Calculated properties

compound & space group & functional & result \\
\hline
W$_{6}$RhNi & Pm-3 & DFT-LDA & E$_{form}$ 0.08 eV/atom \\
MgAu$_{4}$Sn & F-43m & GGA-PBEsol & DOS within ~0.2 eV of E$_{F}$ 0.348 states/eV per atom; modulus of rigidity (Hill average) 23.73 GPa; E$_{VRH}$ 66.67 GPa; second-order elastic constant C$_{11}$ 133.5 GPa; second-order elastic constant C$_{12}$ 108.2 GPa; second-order elastic constant C$_{44}$ 36.17 GPa \\